DFT results

Q: What does r2SCAN+rVV10 give for the reaction O-[C3H9Si]* + Ti(NMe2)4 → O-Ti(NMe2)3* + [C3H9Si]NMe2 (Ti(NMe2)4 = tetrakis(dimethylamido)titanium) at a full inhibitor layer of (dimethylamino)trimethylsilane (bound by SiMe3(NMe2) + H* → SiC3H9* + C2H7N; 3.4 per nm²) on amorphous TiO2 with 4.1 OH per nm² (1.46 nm² cell) (remark: not checked against measurements; one patch of a glass that a learned potential made)?
A: The final-state energy with products adsorbed, relative to reactants at infinite separation is 0.25 eV.

Q: What does DFT (r2SCAN) give for an O atom (bonded to 1 Ga and 3 Zn; 3.18 Å from the defect) at an O vacancy (charge 0; the missing O was bonded to 1 Ga and 2 Zn; nearest metals Zn at 1.6 Å, Ga at 1.6 Å, Zn at 2.2 Å, Zn at 2.6 Å and Ga at 3.3 Å) in amorphous InGaZnO_x (In/Ga/Zn molar ratio 1/3/6) (remark: not checked against measurements; a learned potential made the glass; with the core hole its sign may differ)?
A: The O 1s XPS binding energy shift (initial-state approximation) referenced to the mean of all O sites in the defect-free film is -0.16 eV and the initial-state O 1s core-level shift (CLS) from the same atom's binding energy in the pristine structure is -0.21 eV.

Task: estimate the r2SCAN-D4//ωB97X-D3(BJ) result for the gas-phase dissociative electron attachment e⁻ + ZrCl3(OAc) → ZrCl3 + OAc⁻ (remark: not checked against measurements).
Answer: Eth (thermochemical, 0 K) 2.15 eV

Task: estimate the HSE06 + Boltzmann transport with a constant relaxation time result for PtMgSr [Pnma] (r2SCAN structure, axes b < a < c) (remark: the same calculation in r2SCAN missed its lab check on Hall coefficients for a constant mean free path; the mean Hall coefficient's sign depends on the scattering that is assumed).
Answer: ordinary low-field Hall coefficient RH for B ∥ a at 295 K (negative for electrons) -1.35 ×10⁻¹⁰ m³/C, weak-field ordinary Hall coefficient at 295 K with the magnetic field along the b axis 4.06 ×10⁻¹⁰ m³/C, low-field ordinary Hall coeff. (295 K, B ∥ c, n-type negative) -0.928 ×10⁻¹⁰ m³/C and low-field ordinary Hall constant at 295 K, averaged over field directions (positive if hole-like) 0.592 ×10⁻¹⁰ m³/C

Task: estimate the HISS result for hydrogen-occupied oxygen vacancy (one H) in amorphous InGaZnO4 (Fermi level at the conduction band minimum, against ½O2 and ½H2) (remark: a learned potential made the glass; not checked against measurements; some of its traps are shallow in r2SCAN, and may ionise in a larger cell).
Answer: standard deviation of the formation energy over sites, charge state -1 0.47 eV

Task: estimate the r2SCAN-D4//ωB97X-D3(BJ) result for the fragmentation of gas-phase CF3CH=CHF into neutral CHFCHCF2 and the atomic fluorine anion upon electron capture (parent molecule: (E)-1,3,3,3-tetrafluoropropene) (remark: not checked against measurements).
Answer: Eth (thermochemical, 0 K) 1.44 eV

Task: estimate the ωB97M-V//ωB97X-D3(BJ) result for the appearance of F⁺ from gaseous PtOF under electron impact (co-products: PtO + 2 e⁻) (remark: not checked against measurements; unsure, as CCSD(T) disagrees; a ground state's spin is unsure).
Answer: Eth (thermochemical, 0 K) 21.46 eV

Q: What does RPBE on r2SCAN+rVV10 geometries give for one yttrium atom on an unsupported, defect-free monolayer of 1H-MoS2 (remark: not checked against measurements)?
A: The cross-layer diffusion barrier starting at the landing site is 4.74 eV.

Task: estimate the r2SCAN+rVV10 result for the P21/c monoclinic phase of HfO2 with Gd dopants at 12.5% of cation sites and charge-neutralizing O vacancies at 3.12% of sites (stress-free, one quasi-random Hf28Gd4O62 cell).
Answer: mass density ρ 9.777 g/cm³ and effective frequency of the polar lattice vibrations 332 1/cm

Q: What does hybrid DFT (HSE06) give for Li/Y co-substituted wurtzite ZnO with cation-site fractions of 16.7% Li and 16.7% Y (stress-free, one quasi-random Zn32Li8Y8O48 cell) (remark: not checked against measurements)?
A: The low-frequency dielectric constant for E ⊥ c, clamped cell is 9.72 and the ε33^S (static) is 12.93.

Task: estimate the DFT (PBEsol) result for rock salt AlN with Ca on 4.17% of the cation sites and V on 2.08% of the cation sites (stress-free, one quasi-random Al45Ca2VN48 cell) (remark: not checked against measurements).
Answer: lattice parameter a 4.087 Å

Task: estimate the HSE06 on r2SCAN geometries result for an O atom (bonded to 1 In, 2 Ga and 1 Zn; 3.71 Å from the defect) at interstitial H (charge +1; as a hydroxyl; nearest metals Zn at 2.3 Å, Ga at 2.5 Å, Zn at 2.5 Å, In at 2.6 Å and Zn at 2.9 Å) in amorphous InGaZnO_x (In/Ga/Zn molar ratio 1/1/4) (remark: such values missed their lab check; a learned potential made the glass; includes a lasting rearrangement of the glass).
Answer: ¹⁷O quadrupolar coupling constant C_Q 1.59 MHz

Q: What does harmonic transition-state theory on r2SCAN+rVV10//rev-vdW-DF2 give for the reaction SiI* → I* + Si* on Si-terminated C49-TiSi2(021) (axes a < c < b) (remark: the same calculation in rev-vdW-DF2 missed its lab check on barriers; the barrier may be too low, as DFT didn't follow the whole path)?
A: The decadic logarithm of the forward rate coefficient in s⁻¹ at 200 °C is 7.4, the decadic logarithm of the forward rate coefficient in s⁻¹ at 300 °C is 8.2, the decadic logarithm of the forward rate coefficient in s⁻¹ at 400 °C is 8.9 and the log10 of the reverse rate constant in s⁻¹ at 300 °C, per site at unit coverages is 5.0.

Q: What does RPBE//r2SCAN+rVV10 give for initially bare NiAl(110), after adsorbing 13.0 O per nm² (0.92 nm² cell) (remark: a rebuilt layer, which a real surface needn't reach; r2SCAN+rVV10 missed its lab check on level shifts; r2SCAN+rVV10's magnetism here may be an artefact)?
A: The vacuum level relative to the Fermi level is 5.11 eV and the change in surface work function compared with the surface before modification is 0.49 eV.

Task: estimate the RPBE//rev-vdW-DF2 result for CCO adsorbed on Rh(111) (remark: the same calculation in rev-vdW-DF2 missed its lab check).
Answer: formation energy w.r.t. CH4(g) + H2O(g) + H2(g) 3.44 eV

Q: What does rev-vdW-DF2 give for CH3NCH2 on Si-terminated Mo3Si(110) (remark: this method missed its lab check on binding energies)?
A: The adsorption free energy in the harmonic approximation at 200 °C and 10 Pa is -0.28 eV, the adsorption free energy in the harmonic approximation at 300 °C and 10 Pa is 0.00 eV and the adsorption free energy in the harmonic approximation at 400 °C and 10 Pa is 0.28 eV.